the gas-phase reaction SiI3OH → SiI2O + HI was studied in ωB97M(2)//PBE0-D3(BJ) (remark: the same calculation in ωB97M-V missed its lab check on main-group barriers; the saddle lies below the separated products), where its one-step enthalpy of activation, 298 K equals 225.6 kJ mol⁻¹.
the protolytic ligand substitution of TiBr4(g) with HN(CH3)2(g) that produces Ti(N(CH3)2)Br3(g) and releases HBr(g) was studied in PBE0-D3(BJ)//ωB97X-D3(BJ) (remark: the same calculation in ωB97M-V missed its lab check on activation energies), where its enthalpic barrier at 298 K from infinitely separated reactants along the singlet reaction path equals 28.9 kJ mol⁻¹.
Within PBE0-D3(BJ), the gas-phase reaction Zr(NMe2)3(OtBu) → Zr(NMe2)3(OH) + Me2C=CH2 (remark: not checked against measurements) is found to have a Δ‡H at 298 K (one step) of 249.2 kJ mol⁻¹ and an entropy of activation at 298 K and 1 bar (one step) of 5 J/(mol K).
Within ωB97M(2)//PBE0-D3(BJ), the gas-phase reaction ZnH(NH2) → Zn + NH3 (remark: not checked against measurements) is found to have a Δ‡H at 298 K (one step) of 285.0 kJ mol⁻¹.